| compound | symmetry | theory | compression modulus [GPa] |
|---|---|---|---|
| MgZr2Cu6 | P6/mmm | DFT (r2SCAN) | 111 |